DFT results

compound	symmetry	case	theory	remark	result	measured
Cd2SeTe	R3m	neutral Cd vacancy (next to 3 Se and 1 Te), 28-atom cell	DFT (r2SCAN)	-	calculated largest gap near EF 1.117 eV; calculated electronic gap between occupied and empty levels 0.000 eV	-
SrMg2N2	P-3m1	(11-20) surface, 5.5 Å film	rSCAN	doubtful: it includes the strain energy of another functional's geometry	surface formation energy 1.55 J/m2	-
Mo1 Ta1	#65	(100) slab, 9.6 Å thick film	PET-OMAD-S (machine-learned potential)	-	surface formation energy 3.35 J/m2	-
AgCuZn2	P4/mmm	-	DFT-PBE	-	density of states within about 0.2 eV of the Fermi energy 0.255 states/eV per atom; Fermi-surface average of vF 11.97 10⁵ m/s; Voigt–Reuss–Hill shear modulus 27.75 GPa; E_VRH 76.27 GPa; second-order elastic constant C11 113.4 GPa; second-order elastic constant C12 94.96 GPa	-
ilmenite NaNbO₃	-	-	HSE03	-	calculated band-gap energy 5.35 eV	NaNbO3 (Pbcm): band gap 3.4 eV (photoconductivity)
ordered Sn₀.₁₂₅Si₀.₈₇₅C	#8	-	SevenNet-l3i5+D3(BJ) (machine-learned potential)	-	E_form -0.12 eV atom⁻¹	-
Ga4 Ti2 Y1	#139	(101) slab, 8.3 Å thick film	DFT (r2SCAN)	-	calculated band-gap energy 0.00 eV	-
cuprite (Cu₂O)	-	point defect N_O, 1 of 8 replaced	PBE+D4	-	substitution energy 2.36 eV	-
rock-salt ScN	-	(001) slab, 20.1 Å thick film	DFT-PBE	doubtful: it includes the strain energy of another functional's geometry	surface formation energy 1.22 J/m2	-
Mo1 Nb1 Se4	#187	-	SCAN	-	density of states within about 0.4 eV of the Fermi energy 0.383 states/eV per atom	-
C1 Ge1 Si14	#111	point defect As_Si (site 4 of 5), 1 of 28 replaced	DFT-PBE	doubtful	substitution energy 0.49 eV	-
O1 Tl2	#166	two-dimensional (2D) nanosheet, 1-layer slab	r2SCAN+rVV10	-	EA 3.86 eV	-